AlAs:Ge (F-43m, [Ge] = 1.4×10²¹ cm⁻³, 6.25% of the As sublattice), periodic charge-neutral doping, pristine r2SCAN lattice constants, SOC not included
functional: r2SCAN
remark: not checked against measurements
mean energy of the Ge p level in the valence band (above the valence band edge): -0.60 eV
bottom of the Ge p level in the valence band (above the valence band edge): -0.91 eV
top of the Ge p level in the valence band (above the valence band edge): -0.28 eV
filling of the Ge p level in the valence band: 100 %
share on Ge of the Ge p level in the valence band: 31 %